Computed values

Calculations on F on O's site next to Zr on Y's site in cubic Y2O3 [Ia-3] (charge -1, spin 1/2, on the Y site with 6 O at a mean 2.28 Å, about C1 symmetry, nucleus: Y with 6 O at 2.23 to 2.36 Å, 3.76 Å from the atom with the most spin) with PBEsol on HSE06 geometries (remark: hardly checked against measurements for such a metal; the orbital term is left out, and may be large; the isotropic part lacks core polarization) yield an isotropic ⁸⁹Y hyperfine coupling a of -18.9 MHz and an axial ⁸⁹Y hyperfine coupling b (A∥ = a + 2b) of -2.33 MHz.

With hybrid DFT (HSE06), we obtain for the complex formed by Y substituting for Hf and Zr substituting for Hf in m-hafnia (charge +1, spin 1, about C1 symmetry, nucleus: Y with 7 O at 2.16 to 2.37 Å, part of the defect, 2.37 Å from the atom with the most spin) (remark: the isotropic part lacks core polarization) an isotropic ⁸⁹Y hyperfine coupling a of 2.29 MHz and an axial ⁸⁹Y hyperfine coupling b (A∥ = a + 2b) of 0.21 MHz.